DFT results

According to r²SCAN+rVV10, C(Cd) in Mg3CdTe4 (space group P-43m) (ordered alloy) has a number of unpaired electrons per defect of charge +2 of 0.0, a number of unpaired electrons per defect of charge +1 of 1, a number of unpaired electrons per defect of charge 0 of 0.0, a number of unpaired electrons per defect of charge -1 of 1, a number of unpaired electrons per defect of charge -2 of 0.0 and a local magnetic moment on the C atom in charge state +1, within its PAW sphere of 0.14 μ_B.

At the r²SCAN+rVV10 level, the band of the antisymmetric N-C stretch of CH3 bonded to N (one mode per cell) at the reacting site after the step SiMe3(NMe2) → SiMe3* + NMe2* on bare α-Al2O3(0001) (1.4 nm² cell) (remark: not checked against measurements; other bonds also changed, which the equation doesn't show; the product may have lower forms) shows an absolute IR intensity A per cell (E-field perpendicular to the surface) of 0.0 km/mol.

At the optB86b-vdW on r²SCAN geometries level, Cu(Rh) in rhodium monosilicide (RhSi) (space group Pnma) (remark: not checked against measurements) shows a solution energy of Cu relative to bulk Cu and bulk Rh of 1.54 eV.

According to r²SCAN+rVV10, the band of the antisymmetric N-C stretch of CH3 bonded to N (mixed with the rock of CH3 bonded to N; the higher in wavenumber of 2 such; one mode per cell) at the reacting site after the step SiMe3* → SiMe2* + Me* (earlier: SiMe3(NMe2) dissociates at its bond to NMe2) on clean (111) surface of iridium (cell covering 1.0 square nanometres) (remark: not checked against measurements; the product may have lower forms) has an absolute IR intensity A per cell (E-field perpendicular to the surface) of 0.0 km/mol.

At the r2SCAN level, the 13 O atoms (those within 4 Å of the defect) at interstitial H (charge -1; as H on metal; nearest metals Ga at 1.6 Å, Ga at 2.9 Å, In at 2.9 Å, In at 3.0 Å and Ga at 3.2 Å) in amorphous In-Ga oxide (In:Ga = 3:1) (remark: not checked against measurements; a learned potential made the glass; usually not the lowest form at this charge; without the cell's charged background, about 0.2 eV higher per unit of positive charge) shows a mean O 1s ΔBE (initial state, same atoms, defective minus defect-free) of -0.14 eV.

At the HISS level, Ge(Mg) in magnesia (MgO) (space group Fm-3m) (N↑ − N↓ equivalent to 0 μB at q = +2 and 1 μB at q = +1) (remark: one charge is never the lowest (negative U); from an extrapolated curve; such values missed their lab check) shows a lattice relaxation energy in charge state +1, starting from the relaxed structure of charge state +2 of 2.20 eV and a Huang-Rhys parameter for charge state +1, from the relaxed geometry of charge state +2 of 33.

At the r2SCAN level, an extra Ge atom in amorphous Ta50N32O18 (relaxed from the largest voids, mean over sites) (remark: this method missed its lab check; a learned potential made the glass; single hops understate the barrier to diffusion) shows a minimum migration energy for one hop of 2.12 eV and an E_sol at the TS of the minimum-barrier hop (vs. bulk Ge) of 2.86 eV.

According to rev-vdW-DF2, the reaction CuH* + H* → Cu* + H2* on Al/Cu-terminated θ-CuAl2(101) (remark: the saddle is only one stage's, and another may be higher; DFT didn't follow the whole path) has a Cu–H distance in the transition state, breaking bond of 1.53 angstrom, a length of the forming H-H bond at the TS of 1.42 angstrom, a magnitude of the TS imaginary frequency with the slab atoms held fixed of 972 1/cm, a total net Bader charge of the adsorbed species in the TS geometry of -1.25 e and a zero-point energy contribution to the forward activation barrier of -0.07 eV.

According to r2SCAN, antipolar orthorhombic (Pbca) HfO2 co-doped with 3.12 cat.% Y and 3.12 cat.% P (zero external stress, random alloy modelled by one Hf30YPO64 SQS) (remark: not checked against measurements) has an energy difference from the polar Pca2_1 phase, E − E(Pca2_1) of 0.7 meV per formula unit.

According to r2SCAN, a single interstitial P atom in a-Ta75Si25 (largest interstitial voids as initial sites, relaxed, arithmetic mean over sites) (remark: a learned potential made the glass) has a Bader effective charge of P at the easiest hop's saddle, positive for electron loss of -1.55 e, a Bader volume of P at the saddle point of the lowest-barrier hop of 17.4 Å3, a magnetic moment of P at the saddle point of the lowest-barrier hop of 0 μ_B and a nearest-neighbour distance of P at the saddle point of the lowest-barrier hop of 2.34 angstrom.

According to LAK ΔSCF on r²SCAN geometries, an In atom (neighbours O at 2.07, 2.08, 2.12, 2.17 and 2.21 Å; nearest metal In at 3.12 Å; 2.23 Å from the defect) at an O vacancy (charge +2; the missing O was bonded to 3 In; nearest metals In at 2.0 Å, In at 2.1 Å, In at 2.2 Å, In at 3.4 Å and In at 3.6 Å) in amorphous In2O3 (remark: not checked against measurements; a learned potential made the glass; without the cell's charged background, about 0.2 eV higher per unit of positive charge) has a XPS chemical shift ΔEb of the In 3d level relative to its mean in the defect-free film of 0.05 eV.

According to RPBE//rev-vdW-DF2, the reaction Al(Me-amd)(CH3)2* → Al(Me-amd)(CH3)* + CH3* on Al-terminated NiAl(100) (Me-amd: N,N'-dimethylacetamidinate) (remark: this method puts whole depositions too far uphill) has an energy of reaction with all species adsorbed separately of -0.77 eV.

According to r2SCAN, polar orthorhombic (Pca21) ZrO2 with Ca on 6.25% of the cation sites and compensating vacancies on 3.12% of the O sites ((001) film at +2% biaxial strain, one quasi-random Zr30Ca2O62 cell, uniform polarization reversal with the polar and spacer layers swapping roles) (remark: not checked against measurements; the polar phase is strongly distorted) has a polarization switching barrier of 18.2 meV per formula unit, an energy difference between the reversed and initial states at fixed dopant positions of 16.3 meV per formula unit and a Ps along c (ΔP/2) of 32.9 μC cm⁻².

According to RPBE on rescaled r²SCAN geometries, I trapped at a vacancy of Os in OsAl (space group Pm-3m) (I next to 8 Al and 6 Os, including the vacancy's formation, I taken from HI with release of H2, removed Os referred to the pure element) (remark: not checked against measurements) has a heat of solution without zero-point correction of 4.57 eV and an energy of solution corrected for zero-point vibrations using r2SCAN frequencies of 4.59 eV.

At the PBE0-D3(BJ)//ωB97X-D3(BJ) level, the gas-phase ligand-exchange reaction Al(C2H5)2(CH3) + Zn(C2H5)2 → Al(C2H5)3 + Zn(C2H5)(CH3) (remark: not checked against measurements) shows a ΔHr(T = 298 K) of -2.5 kJ/mol.

At the HSE06 ΔSCF on r²SCAN+rVV10 geometries level, a surface Si atom (bonded to 4 O, and to F of the adsorbate; 3.3 Å below the adsorbate-free surface's top heavy atom) beside adsorbed atomic F on amorphous SiO2 with 4.1 Si-CH3 per nm² (coverage 0.69 per nm²) (remark: its lab check passed, but had no case like this; one small patch, and a learned potential made the glass; at best metastable, as a reacted form is lower) shows a Si 2p3/2 binding energy (referenced to the vacuum level of the adsorbate-free surface, calibrated to one measured line) of 108.42 eV and a Si 2p3/2 CLS relative to the substrate component of 0.32 eV.

At the PBE0-D3(BJ) on r²SCAN+rVV10 geometries level, the reaction Si-Si + NH3 → Si-NH2 + H-Si of one molecule with one Si-Si bond in amorphous hydrogenated silicon-rich nitride (SiN:H) with 13 atomic percent hydrogen (simulation cell Si52N56H16) (for one 2.34 Å bond taken as typical, between an attacked Si with 3 N and 1 Si nearest neighbours and a leaving Si with 2 N and 2 Si at 98°, 118° and 121° to the bond) (remark: the glass is a bond-switching model) shows a calculated E_LUMO − E_HOMO at Γ for the starting cell without the molecule of 4.08 eV, a calculated Γ-point electronic gap of the cell in the initial state (molecule in place, not yet reacted) of 4.15 eV and a calculated zone-center band gap of the reacted supercell of 4.10 eV.

At the ωB97M-V/SMD//B3LYP-D4 with 12 explicit outer waters level, [Mn(C2H4NO2)2(H2O)2] in aqueous solution (octahedral, sextet, ligand bound by 2 amine N and 2 carboxyl O; ligand, in any protonation state: glycinate) shows a summed IAO partial charge of the outer waters of -0.13 e.

At the LDA on r²SCAN+rVV10 geometries level, the 7-cation-layer free-standing (0001) slab of hexagonal wurtzite ZnO (P63mc) (2×2 cell, 2 OH⁻ on the positive face and 2 H⁺ on the negative face, 1 Ca substituting Zn per 36 Å² cell, dopants in the outermost cation layer of the positive face) (remark: not checked against measurements) shows a solution energy (taking up rock-salt CaO and giving off wurtzite ZnO) of -0.551 eV per Ca.

At the LAK on r²SCAN geometries level, a Zn atom (bonded to 4 O; 3.94 Å from the defect) at an O vacancy with one H 4.1 Å away (charge -1; as H on metal; the missing O was bonded to 1 In and 3 Zn; the metals nearest to the vacant site are In at 1.4 Å, Zn at 1.8 Å, Zn at 2.1 Å, Zn at 2.7 Å and Zn at 3.3 Å) in amorphous In-Zn oxide (In:Zn = 1:3) (remark: such values missed their lab check; a learned potential made the glass; it may ionize in a larger cell; metals trap two of the electrons, and in HSE06 such forms are almost never as stable as charge +1) shows a ⁶⁷Zn quadrupole coupling constant (C_Q) of 16.5 MHz.

According to rev-vdW-DF2//r²SCAN+rVV10, the clean Ru(10-10) surface after uptake of 17.4 N atoms/nm² (simulation cell with a 0.92 nm² cross-section parallel to the surface) (remark: a rebuilt layer, which a real surface needn't reach; r2SCAN+rVV10 missed its lab check on level shifts; r2SCAN+rVV10's magnetism here may be an artefact) has a work function (WF) of 5.54 eV and a change in surface work function compared with the surface before modification of 0.52 eV.

According to r²SCAN+rVV10, the reaction Hf(acac)4* → Hf vacancy + Hf(acac)4(g) at a top Hf atom (originally bonded to 6 F; already out on the surface, 6.3 Å from its lattice site) on fluorinated monoclinic HfO2(-111), with 18.3 F per nm² (in a rebuilt form of the surface, 1.31 nm² cell) (remark: not checked against measurements; a state may be metastable; crowded by its periodic images; the surface has many rebuilt forms, and lower ones may exist; the surface is metastable, as it has a lower form) has an etch product desorption energy of 3.75 eV.

According to r²SCAN on r²SCAN+rVV10 geometries, one Cl2 molecule in organosilicate glass (SiCOH) with one methyl group to each Si (modelled as Si22C22O33H66) (remark: not checked against measurements; the glass is a bond-switching model; for the intact gas, which may also react with the glass; in some cells what the saddle joins is unconfirmed, or the barrier is only a lower bound for its path, or a lower path may be missing, or one of the path's saddles is unconfirmed, so the barrier may be too low, or the top is approximate, as no saddle converged) has an activation energy for permeation, from the gas phase to the top of the easiest path through the glass (median of 5 cells) of 0.78 eV and a median percolation barrier for diffusion through 5 glass cells, each measured from its deepest site of 0.91 eV.

According to ωB97M-V//r²SCAN+rVV10, the reaction O-H* + AlMe3 → O-AlMe2* + CH4 (first ligand exchange) on hydroxylated w-ZnO(10-10) (3.0 terminal OH, 3.0 bridging OH and 3.0 H2O per nm²) (cell cross-section 1.34 nm² parallel to the surface) (remark: not checked against measurements) has a binding energy before reaction (negative if bound) of -1.59 eV, a reaction energy with both reactants and products at infinite separation of -3.10 eV, an energy change from separated reactants to products still adsorbed on the surface of -3.34 eV and an energy required to desorb the gaseous product of 0.24 eV.